1. Sr-Pt-Zn compound Sr₆PtZn₂ (P2₁/c, no. 14): r²SCAN site moments (Zn) 0.09 μB
2. lithium rhodium fluoride (Li₂RhF₆) (P4₂/mnm, no. 136): r²SCAN site moments (Rh) 0.58 μB
3. Sr5Ca4 (I4/mmm): r²SCAN site moments (Ca) 0.04 μB
4. Mn-Ni-Al compound MnNi₅Al₄ (P4/mmm, no. 123): r²SCAN site moments (Mn) 3.76 μB